Within r2SCAN+U, Sr₈Mn₃RuO₁₆ in I4/mmm is found to have a magnetic moment per atom of 0.0 μB per atom.

Within r2SCAN, LaSc3Zn2 in P4/mmm is found to have a magnetic moment per atom of 0.0 μB per atom.

Ba₃Sr₃Ca₈ in C2/m was studied in r2SCAN, where its magnetic moment per atom equals 0.1 μB per atom.

Within r2SCAN+U, NaMo₂O₂(PO₄)(P₂O₇) in P2₁/c is found to have a magnetic moment per atom of 0.0 μB per atom.